bare α-Al2O3(0001), surface Al atom (bonded to 5 O; 1.6 Å below the adsorbate-free surface's top heavy atom) beside reacted MoF6 (split into F4Mo (on Al and O) and 2 × F (on Al)), coverage 0.73 per nm²
functional: r2SCAN on r2SCAN+rVV10 geometries
remark: other products may be lower
ground-state partial charge on Al from Bader analysis: 2.50 e
Bader charge of Al with the core hole (hole charge included): 2.94 e